DFT results

Crystal, Space group, Method, Volume [Å³/atom]
AuPdTiMg, F-43m, r2SCAN, 16.4